- B at the Σ3 (111)[1-10] symmetric tilt grain boundary in fcc Ir, one solute atom per 0.77 nm²: RPBE (remark: the same calculation in r2SCAN missed its lab check) solute binding energy at the most stable site relative to an interstitial site in bulk Ir, negative if bound 0.02 eV